First-principles data

SiO2 on polar-face GaN, Ga atom (bonded to 3 N at 1.86 to 1.91 Å; 1.3 Å from the defect's centre; 1.0 Å into the GaN from the interface at the Ga face (0001) of GaN) at a Ga dangling bond (backed by three N) with added Cl (charge +2; 0.1 Å into the amorphous SiO2 from the interface at the Ga face (0001) of GaN) in a stack
functional: HSE
remark: one small model of the interface; the passivant doesn't stay bonded at the defect; the defect has rebonded away from its first site
intrinsic-atomic-orbital (IAO) charge of Ga (ground state): 0.90 e

a-SiO2/(-201) β-Ga2O3 heterostructure, Ga atom (bonded to 1 H at 1.60 Å and 3 O at 1.81 to 1.88 Å; bonded to the added H; 0.6 Å into the β-Ga2O3 from the interface) at interstitial H (charge -1; 1.1 Å into the β-Ga2O3 from the interface) in a stack
functional: HSE
remark: one small model of the interface; includes a wider rearrangement of the stack; a lower structure may be missing
intrinsic-atomic-orbital (IAO) charge of Ga (ground state): 0.98 e